r2SCAN ΔSCF on r2SCAN+rVV10 geometries gives an O atom (in a molecule with no bond to the surface; bonded to C; one of 2 alike) of intact adsorbed CoCp(CO)2 on InGaZnO4 (amorphous, 6.9 surface OH per nm²) (coverage 0.86 per nm²) (remark: its lab check passed, but had no case like this; one small patch, and a learned potential made the glass; the surface is metastable, as it has a lower form) an O 1s core-level binding energy (CLBE, from the surface's pre-adsorption vacuum level, aligned to one measured peak) of 538.65 eV, a ΔBE(O 1s) vs. the substrate peak of 4.10 eV, an initial-state term of ΔEB(O 1s) relative to the substrate line of 3.02 eV and a final-state (screening) contribution to the O 1s binding energy shift from the substrate line of 1.08 eV.